First-principles data

[MS-PBEl] Pt3NiCuAl7 [Amm2], neutral Al vacancy defect (site 2 of 5), simulation box of 24 atoms: density of electronic states g(E) within roughly 0.4 eV on either side of the Fermi level = 0.430 states/eV per atom
[HSE06 hybrid DFT] FeIr2Ni8 [C2/m], (001) surface, 10.9 Å film (remark: doubtful: the run may have ended in a false, metastable or unconverged electronic or spin state): magnetization M = 1.11 Bohr magnetons per atom
[HSE06 hybrid DFT] BaCo2B2 [I4/mmm]: density of electronic states g(E) within roughly 0.4 eV on either side of the Fermi level = 0.233 states/eV per atom
[r2SCAN+rVV10] CoCuSn4 [P4/mmm], Fe substituting for Cu, 1 in 4: substitution energy E_sub = 0.59 eV
[DFT-LDA] CsTcF6 [R-3m] (remark: doubtful: the average over energy may be far from the value at the Fermi level itself, and can even change the other way): density of electronic states g(E) within roughly 0.4 eV on either side of the Fermi level = 1.042 states/eV per atom
[DFT-LDA] MgIn2VO6 [R3], neutral Mg vacancy, 40-atom cell: density of electronic states g(E) within roughly 0.4 eV on either side of the Fermi level = 0.268 states/eV per atom, near-EF spin polarization = 67.43 %, total spin magnetic moment of the cell = 2 Bohr magnetons, largest local magnetic moment (spin contribution) = 0.547 Bohr magnetons
[MN12-SX] Nb2Rh2InSb [I-42d], neutral Rh-on-Sb antisite, 24-atom cell: calculated widest gap in the density of states around EF = 0.336 eV, calculated occupied-unoccupied gap = 0.336 eV
[BEEF-vdW] Au2Al [Cmc21]: calculated VBM–CBM gap = 0.00 eV; vs observed: Au2Al (phase not stated): band gap 0 eV (metallic, no gap)
[DFT-LDA] CuTiGe [I4/mmm]: density of electronic states g(E) within roughly 0.4 eV on either side of the Fermi level = 0.435 states/eV per atom
[mBEEF] SrRuAgP [P4/nmm], (1 0 0) slab, 7.9 Å slab (remark: doubtful: it includes the strain energy of another functional's geometry): surface formation energy = 1.09 J/m2
[HSE06 hybrid DFT] kesterite Cu2ZnGeS4 [I-4], Na substituting for Cu (site 1 of 2), 1 in 10: cell parameter a = 5.389 angstrom, unit-cell edge length c = 10.65 angstrom, average of the 4 shortest interatomic distances from the doping site = 2.570 angstrom, per-atom volume change ΔV/V0 = 2.094 %
[HSE06 hybrid DFT] tetragonal perovskite strontium hafnium oxide, Pt-for-Hf substitution, dopant: Pt, 12.5%: cell parameter a = 5.721 angstrom, unit-cell edge length c = 8.242 angstrom, average of the 6 shortest interatomic distances from the doping site = 2.019 angstrom, per-atom volume change ΔV/V0 = -1.425 %
[GGA-PBEsol] Si8CGe7 [Pm], Ga-for-Si substitution (site 3 of 8), 1-in-16 replacement: substitution energy E_sub = 0.47 eV
[HISS] Mg2RhSi [P6_3/mmc]: calculated VBM–CBM gap = 0.00 eV
[BEEF-vdW] MoAl5 [R-3c], Fe-for-Al substitution (next to 9 Al and 3 Mo), dopant: Fe, 10%: density of electronic states g(E) within roughly 0.4 eV on either side of the Fermi level = 0.504 states/eV per atom, near-EF spin polarization = -9.16 %, total spin magnetic moment of the cell = 2.127 Bohr magnetons, largest local magnetic moment (spin contribution) = 1.881 Bohr magnetons
[MS-PBEl] Sc4FeGa, (010)-oriented slab, ca. 12 Å thick, in the ordered crystal's own setting, outermost Sc sites occupied by Hf: E_vac − EF = 3.53 eV
[GGA-PBEsol] FrNaH2 [P4/nmm]: cell volume per atom = 22.5 A^3/atom
[GGA-PBEsol] ordered Ta0.25Nb0.75O2 [Immm], (0 0 1) slab, 3.5 Å slab: E_vac − EF = 5.47 eV
[GGA-PBEsol] H2ZnSO5 [C2/c], neutral H vacancy defect, simulation box of 36 atoms: calculated widest gap in the density of states around EF = 4.416 eV, calculated occupied-unoccupied gap = 0.000 eV
[r2SCAN meta-GGA] SnSi5CGe5 [Pmm2], neutral Si vacancy defect (site 2 of 5), 48-atom supercell, referenced to the pure elements: formation energy = 2.65 eV
[DSH] hexagonal perovskite barium nickel trioxide: calculated widest gap in the density of states around EF = 4.317 eV, calculated occupied-unoccupied gap = 4.317 eV
[r2SCAN meta-GGA] FeCo4Ge, (100) film, about 15 Å thick (on the ordered crystal's own axes), with Ir for the outermost Co: magnetization M = 1.36 Bohr magnetons per atom
[r2SCAN meta-GGA] BaPdAg2Ga4 [R-3m]: density of electronic states g(E) within roughly 0.2 eV on either side of the Fermi level = 0.396 states/eV per atom
[HSE06 hybrid DFT] Mg2Fe3P [R-3m], neutral antisite Mg on the Fe sublattice, simulation box of 24 atoms (remark: not the ground state): largest local magnetic moment (spin contribution) = 2.829 Bohr magnetons